{"compound": "RbNaAg2Te2", "space_group": "P-3m1", "method": "r2SCAN", "calculated E_g [eV]": 0.93}